Formula  Symmetry  Case  Method  Remark  Total energy with respect to the P-6m2 configuration with 75% unlike-atom pairs [meV/atom]
Sc5Al3N8  P-6m2  P-6m2 ordered phase, 25% dissimilar pairs  DFT-LDA  doubtful: it includes the strain energy of another functional's geometry  -43.16